Simulation summary

Crystal & Symmetry & System & Functional & Remark & Result \\
\hline
TiTe & P4/nmm & - & HSE12s & - & density of states within about 0.4 eV of the Fermi energy 0.492 states/eV per atom \\
MgCdSSe & P3m1 & neutral cadmium vacancy (site 1 of 3), 48-atom cell, chemical potentials of the pure elements & AM05 & doubtful: it includes the strain energy of another functional's geometry & energy of formation 3.3 eV \\
HfZr2Ag & - & (110) thin film, thickness t ≈ 9 Å & DFT-r2SCAN & - & density of states within about 0.2 eV of the Fermi energy 1.125 states/eV per atom \\
K2NaInSb2 & Cmce & neutral antimony vacancy (4-fold site), 24-site supercell & DFT-HSE06 & doubtful: a hybrid seldom loses a moment, so this one has probably kept a false state from its start & calculated widest DOS gap near the Fermi level EF 0.368 eV; calculated E_gap (HOMO-LUMO) 0.000 eV; net spin magnetization integrated over the cell 0.000 μB; maximum local spin moment 0.000 μB \\
MgAu3Cu & C2/c & - & DFT-HSE06 & - & density of states within about 0.4 eV of the Fermi energy 0.250 states/eV per atom \\
TiAu9 & C2/m & - & PBEsol+DMFT & - & maximum dynamically screened moment of a d shell in the paramagnetic state 0.304 μB; largest equal-time local magnetic moment of any d shell 1.684 μB \\
W3MoCr2 & P4/mmm & (110) facet, 8.6 Å thick film & PBEsol+DMFT & - & maximum dynamically screened moment of a d shell in the paramagnetic state 0.407 μB; largest equal-time local magnetic moment of any d shell 2.026 μB; QP mass enhancement 1.194 \\
MgPb3SnS5 & R3m & - & BLYP & - & average electron effective mass 0.28 m0 \\